Calculated properties

DFT (r2SCAN) gives C_i in beta-Si3N4 (P63/m) (charge +2, atom: N with 1 C at 1.39 Å and 3 Si at 1.85 to 1.96 Å, 1.4 Å from the defect) a N Bader charge q (ground state) of -1.94 e and a Bader charge difference Δq of N (defective minus pristine crystal) of 0.37 e.